Computed values

- Tm3Cu4Ge4 (Immm, No. 71): r²SCAN imaginary dielectric function ε2 (interband only) at 3 eV 17, imaginary dielectric function ε2 (interband only) at 5 eV 9.2
- Mg4PdZn (I422, No. 97): r²SCAN mean atoms-in-molecules (AIM) charge on Mg 1.27 e, mean atoms-in-molecules (AIM) charge on Pd -3.03 e, mean atoms-in-molecules (AIM) charge on Zn -2.04 e
- CaNbGe (P4/nmm): r²SCAN mean imaginary part of the interband dielectric function from 800 to 2500 nm 10
- AcAl(PO4)2 (C2/m, No. 12): r²SCAN me* 0.58 m₀
- ordered BaSb0.5As0.5 (Cm, No. 8): r²SCAN+rVV10 total DOS at the Fermi energy calculated with SOC 0.03 per eV per atom
- Pt5In (C2/m, No. 12): r²SCAN intensity reflection coefficient at 450 nm 59 %, intensity reflection coefficient at 550 nm 65 %, intensity reflection coefficient at 633 nm 69 %, intensity reflection coefficient at 650 nm 69 %
- Cu2MgO4 (Cmcm, No. 63): r²SCAN electric field gradient Vzz at Cu -4.59 ×10²¹ V/m², Cu quadrupolar asymmetry parameter ηQ 0.19, Cu quadrupolar coupling constant CQ (absolute value) 24.4 MHz, highest zero-field quadrupole resonance frequency of the Cu nuclei 12.3 MHz, electric field gradient Vzz at Mg 2.36 ×10²¹ V/m², Mg quadrupolar asymmetry parameter ηQ 0.39
- SrPt2Au4 (I4/mmm, No. 139): r²SCAN nearest-neighbour Pt–Pt distance 2.74 Å, nearest-neighbour Au–Au distance 2.78 Å, NN Sr–Au separation 2.98 Å
- MgZr5In6 (C2/m, No. 12): r²SCAN resistivity–mean free path product along the worst axis 36.6 ×10⁻¹⁶ Ω m²
- Na2LiBiMg2O6 (C2/m): HSE06 computed bandgap 3.66 eV
- Mg6Pd10Cu (P-31m, No. 162): r²SCAN resistivity–mean free path product along the worst axis 17.0 ×10⁻¹⁶ Ω m²
- LaPd8Cu4 (I4/mmm): r²SCAN mean atoms-in-molecules (AIM) charge on La 1.67 e, mean atoms-in-molecules (AIM) charge on Pd -0.28 e, mean atoms-in-molecules (AIM) charge on Cu 0.14 e